Cu0.1Ag0.9InTe2 (I-42d), random alloy; r²SCAN+rVV10; formation energy: -0.32 eV per atom